When Al4CuH3O8 (P-6m2) is calculated with r²SCAN, the E_compound − E_competing phases is 26 meV/atom.
We ran r²SCAN on BiO6TeY (P2_12_12_1) and found that its shear modulus μ is 40 GPa and its Young's modulus is 104 GPa.